Calculated properties

tetragonal Ni$_6$VGe (P4/mmm, No. 123) | r2SCAN meta-GGA | V local moment: 0.16 Bohr magnetons
tetragonal ZnSrBaN$_2$ (I4mm, No. 107) | r2SCAN meta-GGA | average QTAIM charge of Ba: 1.35 e | average QTAIM charge of Sr: 1.49 e | average QTAIM charge of Zn: 0.53 e | average QTAIM charge of N: -1.69 e
hexagonal GaZnSm (P6$_3$/mmc, No. 194) | r2SCAN meta-GGA | wavelength of the dip in R(λ): 440 nm | minimum reflectance of the dip: 36 %
monoclinic Rh$_6$La$_2$Sb (C2/m, No. 12), Mössbauer hyperfine parameters of 121Sb | r2SCAN meta-GGA | Sb Mössbauer isomer shift with respect to InSb: 2.48 mm/s | Sb quadrupole coupling constant: 3.41 mm/s | EFG tensor eigenvalue V$_{zz}$ for Sb: -7.78 ×10²¹ V/m² | EFG asymmetry (Sb): 0.17
monoclinic GaCo (C2/m, No. 12) | r2SCAN meta-GGA | formation energy from the elements: -0.14 eV atom⁻¹ [experiment: GaCo (B2, Pm-3m): formation enthalpy = -71 kJ/mol, or -0.37 eV/atom]
C3H5ClN4O4 (P21/c) | r²SCAN+rVV10 | calculated band-gap energy: 2.12 eV
rhombohedral TaAlBa$_2$S$_6$ (R-3m, No. 166) | r2SCAN meta-GGA | r2SCAN E$_g$ w/o SOC: 0.74 eV
hexagonal RaLiAs (P6$_3$/mmc, No. 194) | r²SCAN+rVV10 | C11: 73.6 GPa | C12: 16.0 GPa | C13: 22.5 GPa | C33: 63.7 GPa | C44: 29.5 GPa